DFT results

crystal	symmetry	case	functional	result
luzonite Ga3AlAs4	P-43m	Pd on Ga's site, an ordered alloy	HSE06	distance from the Pd atom to its nearest neighbour, As (charge 0) 2.40 Å; displacement of the Pd atom from the lattice site (charge 0) 0.26 Å; distance from the Pd atom to its nearest neighbour, As (charge -2) 2.44 Å; displacement of the Pd atom from the lattice site (charge -2) 0.00 Å
Al2SbAs	P-4m2	Pd on Al's site, an ordered alloy	r²SCAN+rVV10	distance from the Pd atom to its nearest neighbour, As (charge +1) 2.44 Å; displacement of the Pd atom from the lattice site (charge +1) 0.35 Å; distance from the Pd atom to its nearest neighbour, As (charge 0) 2.48 Å; displacement of the Pd atom from the lattice site (charge 0) 0.25 Å